Computed values

formula & symmetry & functional & result \\
\hline
LaScGaN3 & P3m1, #156 & PW91 & hole effective mass mh* harmonically averaged over directions 0.873 mₑ \\
Ca2FeTaO6 & P4/mmm, #123 & PET-OMat-S (machine-learned potential) & elastic stiffness coefficient c11 345.4 GPa; elastic stiffness coefficient c12 77.80 GPa; elastic stiffness coefficient c13 80.15 GPa; elastic stiffness coefficient c33 267.6 GPa; elastic stiffness coefficient c44 -1157 GPa \\